CCSD(T)//ωB97X-D3(BJ) predicts that the gas-phase ion-pair formation e⁻ + MoOCl(OEt) → MoOCl⁻ + OEt⁺ (rearranged) + e⁻ (remark: not checked against measurements; some of this molecule's thresholds have a large triples correction; a ground state's spin is unsure) has a 0 K thermochemical threshold energy of 8.98 eV.
r²SCAN-D4//ωB97X-D3(BJ) gives the gas-phase dissociative electron attachment e⁻ + Sn(OH)(dmamp) → Sn(dmamp) + OH⁻ (dmamp: 1-dimethylamino-2-methyl-2-propoxo) (remark: not checked against measurements) a 0 K thermochemical threshold energy of 2.48 eV.